Simulation summary

compound	symmetry	theory	remark	energy of mixing from Mn2B and Mn2C in the I4/mcm structure [meV/atom]
Mn8B3C	P422, #89	HSE06 hybrid DFT	doubtful: the cell and its end members may not have kept one structure	209.7